When tetragonal CoFe2Ge (P4/mmm) is calculated with r2SCAN + SOC, the magnetocrystalline anisotropy K is 0.35 MJ/m³, the magnetocrystalline anisotropy energy is 0.035 meV per magnetic atom, the magnetocrystalline anisotropy field μ₀H_A is 0.50 T, the magnetic hardness parameter √(K/(μ₀M_s²)) is 0.38 and the theoretical (BH)_max is 494 kJ/m³.

We ran r2SCAN+rVV10 on tetragonal TaCs2I2Br4 (I4/mmm) and found that its ⟨q_Bader⟩(Cs) is 0.85 e, its ⟨q_Bader⟩(Ta) is 1.96 e, its ⟨q_Bader⟩(I) is -0.56 e and its ⟨q_Bader⟩(Br) is -0.63 e.

We ran r2SCAN on trigonal AuPd2Mg6 (P-3m1) and found that its principal EFG component Vzz at the Au site is 3.93 ×10²¹ V/m² and its EFG asymmetry (Au) is 0.00.

When YFeRuGe2 (I-4m2) is calculated with r2SCAN + SOC, the μ_orb of Fe (spins ∥ c) is 0.054 μ_B and the mL(Fe) with spins along the a direction is 0.079 μ_B.